We ran DD-r2SCAN on vanadium replacing Hf in m-hafnium oxide (spin magnetic moments of 2 and 3 μB in charge states -1 and -2, respectively) (remark: such values missed their lab check) and found that its vertical optical emission energy, conduction band to defect, charge -1 before capture is 0.45 eV and its vertical photoionization energy for electron emission from charge state -2 is 2.75 eV.